DFT results

germanium dioxide [Pbcn], (110) face | r²SCAN | surface energy 1.23 J/m^2
FeMnTi2 [Fm-3m], (100) face | r²SCAN | surface energy 1.94 J/m^2